| compound | space group | system | method | remark | result |
|---|---|---|---|---|---|
| beta-Si3N4 | - | phosphorus-boron pair (P_Si–B_Si), charge -1, spin 1/2, about C1 symmetry, nucleus: B with 4 N at 1.59 to 1.61 Å, part of the defect, 3.04 Å from the atom with the most spin | PBEsol on HSE06 geometries | this charge is never the stable one | ¹¹B isotropic HFCC 63.3 MHz; A_dip(¹¹B) (A∥ = A_iso + 2A_dip) 5.61 MHz; ¹¹B quadrupolar coupling constant CQ -0.24 MHz; Voronoi spin population of the atom 0.054 electrons |
| dissociative electron attachment to gas-phase RuH2(CO)3 yielding H⁻ and RuH(CO)3 | - | - | PBE0-D3(BJ)//ωB97X-D3(BJ) | not checked against measurements | thermochemical onset at 0 K 2.21 eV |
| HfZrO4 | Pc | cobalt replacing hafnium, total magnetic moment 4 μB for q = -1 and 3 μB for q = -2 | HSE06 | a real capture probably passes through an excited state; from an extrapolated curve; such barriers missed their lab check, and real ones can be far lower | classical barrier for electron capture at charge state -1 (configuration-coordinate diagram) 1.43 eV |
| Mo | Im-3m | Sc_Mo at the 1/2⟨111⟩ edge dislocation, b = 1/2⟨111⟩, line direction ⟨112⟩, slip plane (110), defect spacing of 7.7 Å along the line | PBEsol | - | Sc nearest-neighbour distance at the dislocation core 2.77 angstrom; Löwdin charge on Sc at the dislocation core 0.25 e; separation between the most favourable binding site and the centre of the dislocation core 1.7 angstrom; excess Voronoi volume of its most stable site in the clean dislocation core 15.5 % |
| the gas-phase reaction SbCl2(SH) → SbCl2 + SH | - | - | r²SCAN-D4//PBE0-D3(BJ) | not checked against measurements | bond dissociation enthalpy (BDE) at 298 K 250.9 kJ mol⁻¹ |
| isolated slab with 3 metal-atom layers built from bulk antipolar Pbca ZrO2 in the (100) orientation | - | clean slab, indexed to a 10.1 × 5.3 × 5.1 Å bulk cell | HSE06 on r²SCAN+rVV10 geometries | not checked against measurements | E_rel of the parent crystal (reference: bulk monoclinic P21/c) 55.1 meV per cation |
| bare W(110) | - | ordered monolayer of the thiol C4H10S (R-SH → RS* + ½ H2, R = butyl), 4.72 molecules per nm², 1 per cell | rev-vdW-DF2 | this kind of calculation missed its lab check | monolayer height, measured from the uncoated surface's highest atom to the molecules' highest atom with H omitted 6.4 angstrom |
| gas-phase reaction MoO2Br2 + C6H5OH → MoO2(OC6H5)Br + HBr | - | second reactant: a molecular model of a phenolic hydroxyl; surface modeled: an oxidised carbon mask, or a resist | r²SCAN-D4//ωB97X-D3(BJ) | not checked against measurements | enthalpy of reaction at 298 K 14.7 kJ mol⁻¹ |
| amorphous SiO2 with 4.1 OH per nm² | - | reaction O-[C3H9Si]* + MoOF4 → O-MoOF3* + [C3H9Si]F at a full inhibitor layer of (dimethylamino)trimethylsilane (bound by SiMe3(NMe2) + H* → SiC3H9* + C2H7N; 2.8 per nm²), 1.45 nm² cell, gas at 10 Pa | transition-state theory on rev-vdW-DF2//r²SCAN+rVV10 | not checked against measurements; an unconfirmed saddle; one patch of a glass that a learned potential made; the slab has a lower form; with estimated vibrations | Arrhenius parameter Ea for the rate constant from the adsorbed state at 400 °C 1.22 eV; log k (base 10, k in s⁻¹) for the surface reaction from the adsorbed state at 400 °C 2.1; base-10 logarithm of the reverse rate coefficient in s⁻¹ at 400 °C 1.7; log10 of the reaction probability at 400 °C -11.9 |
| the reaction TaI* → Ta* + I* on N-terminated ε-TaN(10-11) | - | - | optB88-vdW//rev-vdW-DF2 | the same calculation in rev-vdW-DF2 missed its lab check | activation energy from the adsorbed reactant 0.37 eV |
| AlMe3 adsorbed on hydroxylated α-Al2O3(0001), with 5.1 terminal OH and 5.1 bridging OH per nm² | - | coverage 0.73 × 10¹⁴ cm⁻², molecular state | r²SCAN+rVV10 | not checked against measurements; counts from the monomer, though the vapour can be largely dimers | adsorption energy, defined as E(adsorbate/surface) − E(surface) − E(free adsorbate) -1.47 eV |
| the hcp Ru(0001) / MnP-type NiSi(010) junction | - | listed from the bottom up, matched at 13:3 surface cells, strained by up to 2.8%, each crystal's close-packed rows turned from the last one's by 3° | RPBE | the same calculation in r2SCAN missed its lab check; an idealized interface; a lower structure may exist | work of adhesion between the lower Ru and the upper NiSi 3.56 J/m^2 |
| amorphous In-Ga-Zn oxide (In:Ga:Zn = 3:1:1) | - | O atom (neighbours Zn at 1.94 Å (which has 4 O), In at 2.01 Å (5 O), In at 2.10 Å (6 O), Zn at 2.19 Å (4 O); 2.2 Å from the defect) at an O vacancy (charge +2; the missing O was bonded to 2 In, 1 Ga and 1 Zn; nearest metals Zn at 2.1 Å, In at 2.4 Å, Ga at 2.5 Å, In at 2.7 Å and Zn at 3.3 Å) | HSE06 ΔSCF on r²SCAN geometries | not checked against measurements; a learned potential made the glass; includes a lasting rearrangement of the glass; without the cell's charged background, about 0.2 eV higher per unit of positive charge | XPS chemical shift ΔEb of the O 1s level relative to its mean in the defect-free film 0.33 eV |
| gaseous Si(OMe)3(OSiH3) | - | - | PBE0-D3(BJ) | - | Si-O bond length (central atom to ligand) 1.622 angstrom; q(Si) of the central atom, IAO 1.83 e; Bader partial charge on the Si centre 3.28 e |
| InGaZnO4 (amorphous) | - | O atom (bonded to 3 In and 1 Ga at 1.90 to 2.29 Å), quenched structure 5, no defects | r2SCAN | such values missed their lab check; a learned potential made the glass | ¹⁷O quadrupole coupling constant (C_Q) -3.22 MHz; EFG tensor asymmetry 0.32 |
| amorphous HfO2 with 10.0 HBr nm⁻² adsorbed on the clean surface | - | simulation cell with a 1.20 nm² cross-section parallel to the surface | r²SCAN+rVV10 | a rebuilt layer, which a real surface needn't reach; one patch of a glass that a learned potential made | avg. Bader partial charge, added Br on 1 Hf -0.61 e; d(Br-Hf), mean for added Br bonded to 1 Hf 2.578 angstrom |
| CH3NC adsorbed on Si-terminated Mo5Si3(110) | - | - | rev-vdW-DF2 | - | nearest-neighbour C_ads–Mo_surf distance 1.97 angstrom; nearest-neighbour N_ads–Mo_surf distance 2.23 angstrom; r_max(C–N), adsorbate-internal bonds 1.44 angstrom; r(C–H) within the adsorbate 1.10 angstrom |
| hydrogen interstitial defect in a-In-Ga-O, In/Ga = 1/5 | - | realization no. 7 of the 180-atom cell | r2SCAN | a learned potential made the glass; not checked against measurements | mean energy over all O sites relative to the most stable form found, charge +1 0.85 eV; SD of the energy over all O sites, q = +1 0.34 eV |
| bare W(110) versus amorphous Si3N4 with surface densities of 4.3 nm⁻² NH2 and 4.3 nm⁻² NH | - | initial uptake of bis(diethylamino)silane after the inhibitor (dimethylamino)trimethylsilane (100 Pa; a layer with a one-molecule gap in each cell wherever it stays), precursor supplied at 10 Pa | transition-state theory on rev-vdW-DF2//r²SCAN+rVV10 (no better than guessing on published processes) | this method missed its lab check on sticking probabilities; first steps on ideal surfaces, not a film's selectivity; one patch of a glass that a learned potential made; the slab has a lower form; this approach missed its lab check on selectivity; uptake on W(110) may be too high | log10[uptake rate on W(110) / uptake rate on Si3N4] at 150 °C 13.5; log10[uptake rate on W(110) / uptake rate on Si3N4] at 250 °C 12.4; log10[uptake rate on W(110) / uptake rate on Si3N4] at 350 °C 11.6 |
| isolated neutral Na–Pb diatomic system | - | lowest-lying state found, classical elastic scattering, repulsive part of the interaction, vs. relative kinetic energy | scalar-relativistic MP2 | not checked against measurements | σm at 100 eV 3.97 Å²; σm at 300 eV 2.41 Å²; σm at 1000 eV 1.22 Å²; σm at 3000 eV 0.606 Å² |
| gaseous Hf(EtCp)(NMe2) | - | name: (dimethylamido)(ethylcyclopentadienyl)hafnium | ωB97X-D3(BJ) | - | Hirshfeld charge of the hafnium atom 0.33 e; net charge on the EtCp moiety from Hirshfeld population analysis -0.11 e; Hirshfeld charge on the NMe2 ligand -0.21 e |
| tetragonal (P42/nmc) HfO2 with Ti on 6.25% of the cation sites | - | clamped to the polar phase's (001) plane at -3% biaxial strain, in its own lowest orientation, one quasi-random Hf30Ti2O64 cell | r2SCAN | the same calculation in r2SCAN+rVV10 missed its lab check; the tetragonal cell is distorted, and is tetragonal only on average | energy relative to the polar orthorhombic Pca2_1 film 20.6 meV per formula unit |
| isolated neutral Zn–Ag diatomic system | - | different orbitals for different spins, lowest state found | scalar-relativistic ωB97M-V | unlike r2SCAN's | number of unpaired electrons (nα − nβ) at r = 0.5 Å 1 |
| GaN | - | nickel replacing gallium, charge -1, spin 1, about C1 symmetry, nucleus: Ga with 4 N at 1.91 to 1.96 Å, 3.13 Å from the atom with the most spin | PBEsol on HSE06 geometries | - | ⁶⁹Ga quadrupole coupling constant -9.64 MHz; Voronoi spin population of the atom 0.004 electrons |
| MoBe12 | I4/mmm | cell and coordinates from the r²SCAN meta-GGA | LAK | - | ρλ along the a axis at constant λ 26.8 ×10⁻¹⁶ Ω m²; ρλ along the c axis at constant λ 16.6 ×10⁻¹⁶ Ω m²; ratio λ/⟨σ⟩ of mean free path to direction-averaged conductivity (constant λ) 22.2 ×10⁻¹⁶ Ω m² |
| Si(100)-(2×1):OH,H with one OH and one H per dimer and the OH groups aligned along one side of the row | - | reaction O-H* + SiMe3(NMe2) → O-SiMe3* + HNMe2 (first ligand exchange), cell cross-section 1.18 nm² parallel to the surface | r²SCAN+rVV10 | not checked against measurements | E_ads of the unreacted molecule (negative = bound) -0.82 eV; E_rxn (separated products vs. separated reactants) -0.95 eV; ΔE_rxn from the separated reactants to the adsorbed products, prior to desorption -1.27 eV; product desorption energy 0.32 eV |
| removal of one fluorine atom from an isolated CF2ClCF2Cl molecule to leave CF2ClCFCl | - | parent molecule: 1,2-dichlorotetrafluoroethane | ωB97M-V//ωB97X-D3(BJ) | not checked against measurements | ΔE_diss(0 K) 4.95 eV |
| monolayer SnSe2 on a polar monolayer of α-In2Se3-type Ga2Se3 | - | 1×1 on 1×1 cells, the polar layer strained to fit, the polar layer's dipole away from SnSe2, which lies on its sixfold side | r²SCAN+rVV10 | not checked against measurements | calculated VBM–CBM gap 1.1 eV |
| Ru(0001) surface carrying 5.3 adsorbed oxygen atoms per nm², with no termination before adsorption | - | removal of one surface atom as Ru(g), simulation cell with a 0.76 nm² cross-section parallel to the surface | rev-vdW-DF2//r²SCAN+rVV10 | not checked against measurements; an upper bound | lowest removal energy found among the sites, with any ligands supplied by the surface 8.46 eV |
| diffusion of the interstitial C along the Σ3 (111)[1-10] symmetric tilt grain boundary in CsCl-type NiAl | - | - | PBEsol | not checked against measurements | diffusion barrier along [1-10] 0.85 eV; diffusion barrier along [11-2] 0.85 eV; lowest-direction migration energy relative to bulk 0.43 eV; migration barrier in the easiest direction minus the bulk's, plus the segregation energy -0.78 eV |
| isolated neutral Zn–Cd diatomic system | - | screened-to-unscreened ratio of the internuclear potential, for the lowest state found | scalar-relativistic r²SCAN | not checked against measurements; the basis may hold a barely bound electron too tightly | φ(r = 0.3 Å) 0.130 |
| breakdown of surface-bound Al(N(CH3)2)(CH3)2 into Al(CH3)2 and N(CH3)2 adsorbates on the aluminum-terminated (110) face of γ-phase TiAl | - | - | RPBE//rev-vdW-DF2 | further bonds break past the saddle | activation energy from the adsorbed reactant 0.61 eV; apparent activation barrier, referenced to the gas-phase reactant 0.02 eV |